Simulation summary

When Sr5P8 (strontium phosphide) [C2/m, no. 12] is calculated with r2SCAN+rVV10, the shear modulus of elasticity is 35.1 GPa, the tensile modulus is 85.7 GPa, the Poisson's ratio (μ) is 0.22, the calculated density is 3.42 g/cc, the B is 50.9 GPa and the universal anisotropy index A^U is 0.39.

We ran r²SCAN on Na3RhH6 [Pnma] and found that its mean net atomic charge of Na from Bader analysis is 0.85 e, its mean net atomic charge of Rh from Bader analysis is 0.08 e and its mean net atomic charge of H from Bader analysis is -0.44 e.